DFT results

Formula; System; Theory; Remark; Adsorption energy (negative if bound) [eV]
adsorbed AsH3 on alpha-quartz SiO2(0001), 9.7 geminal SiOH/nm²; molecularly adsorbed at 0.70 per nm²; ωB97M-V//r2SCAN+rVV10; the same calculation in r2SCAN+rVV10 missed its lab check; -0.25